Computed values

crystal; space group; system; functional; remark; highest zone-center phonon [cm⁻¹]
Co2Ni; Cm; -; EAM (force field); without LO-TO splitting; 317
BaCrSb2; I4/mmm; -; PET-OMat-S (machine-learned potential); "not the ground state; without LO-TO splitting"; 201
tetragonal Cs1 Re1 Se4; I4_1/amd; -; GGA-PBE; without LO-TO splitting; 326
tetragonal Co1 Ni1 Si2 W8; P422; -; MACE-MPA-0 (machine-learned potential); without LO-TO splitting; 360
trigonal Hg1 N1 Sb1 Ti1; P3m1; -; PET-MAD-S 1.6 (machine-learned potential); "doubtful: it relaxed to a cell whose proportions differ from the given one's by over 8%; without LO-TO splitting"; 768
tetragonal Nb1 O6 Sr2 Ti1; P4/mmm; +3% biaxial strain in the (001) plane, other dimensions held; GGA-PBEsol; without LO-TO splitting; 635
Li4Rh2CdPb; R3m; -; MACE-MPA-0 (machine-learned potential); without LO-TO splitting; 360
orthorhombic Ag5 Cl2 P1 S4; Amm2; +3.38% shear strain between [001] and [100]; r²SCAN; without LO-TO splitting; 511